Computed values

Compound, Symmetry, System, Theory, Remark, Energy of formation [eV per atom], lab value
AgAuMg2, No. 225, I4/mmm symmetry prior to optimization, LAK, -, -0.34, -
MoWTa, No. 38, -, SevenNet-0 (machine-learned potential), -, -0.20, -
YBa2O4, No. 139, -, AM05, -, -2.87, -
AuTa4C2P, No. 187, -, r2SCAN+SOC, -, -0.70, -
NiAuLaCa, No. 38, -, DFT (PBEsol), -, -0.47, -
InNi6Sb, No. 187, -, DFT-LDA, -, -0.18, -
CdMgSe2, No. 8, -, DFT (PBEsol), -, -0.89, -
AlScMnS2Se2, No. 1, -, DFT-LDA, -, -1.06, -
ScHf2Ir3, P4/mmm, -, AM05, -, -0.92, -
La2P, No. 58, -, BLYP, -, -1.01, -
In3PtLa4, No. 25, -, vdW-DF2, -, -0.63, -
CaPbSeO6, P312, -, DFT (PBEsol), -, -1.32, -
AlAgSc, No. 38, -, DFT (PBEsol), doubtful: it relaxed to a cell whose proportions differ from the given one's by over 8%, -0.41, -
Ga2AuAgBa, No. 44, -, PET-OMat-S (machine-learned potential), -, -0.44, -
CuGe2As3, No. 44, -, hybrid DFT (HSE06), -, -0.08, -
TaGaOCl4, C2, -, DFT (r2SCAN), doubtful: it includes the strain energy of another functional's geometry, -1.66, -
Rb3AgO2, Ibam, -, MACE-MPA-0 (machine-learned potential), -, -0.93, -
NbAsP, No. 12, -, TPSS, doubtful: it includes the strain energy of another functional's geometry, -0.64, -
Lu2S2BrI, Pmm2, -, rVV10, -, -2.06, -
wurtzite boron phosphide, -, -, PET-OMat-S (machine-learned potential), -, -0.41, "BP (cubic, F-43m): formation enthalpy = -27.6 kcal/mol (298 K)"
SbPSSe2, No. 8, -, DFT-LDA, -, -0.13, -
AgMn3N, No. 115, -, DFT (PBEsol), -, -0.15, -
Ga2MgSeSTe2, No. 1, -, DFT (PBEsol), -, -0.62, -
Zr4TeSe3, I4mm, -, PET-OMat-S (machine-learned potential), doubtful: it includes the strain energy of another functional's geometry, -1.13, -